Simulation summary

compound & system & method & remark & segregation energy vs. lowest-energy bulk site in Mo (E$_{seg}$ < 0: bound) [eV] \\
\hline
asymmetric coincidence-site-lattice GB in bcc Mo, Σ = 75, 52.2°, (3 $\bar{4}$ 0)/(2 $\bar{1}$1 10), with O interstitial & site ranked 88 of 142 by stability with a machine-learned interatomic potential (1 = most stable), 0.67 solute atoms/nm² & GGA-PBEsol & not checked against measurements & -0.93 \\